Task: estimate the HSE06@PBE result for BaSr2O3 (No. 164).
Answer: theoretical smallest direct gap 4.301 eV